Computed values

According to GGA-PBEsol, Cd₃MgN₈Ti₄ in P1 (remark: doubtful: the cell and its end members may not have kept one structure) has an enthalpy of mixing ΔH_mix from the Pna21 end members CdTiN₂ and MgTiN₂ of 15.03 meV per atom. According to SCAN, CdMgN₄Ti₂ in Pc (remark: doubtful: it includes the strain energy of another functional's geometry) has an enthalpy of mixing ΔH_mix from the Pna21 end members CdTiN₂ and MgTiN₂ of 23.38 meV per atom.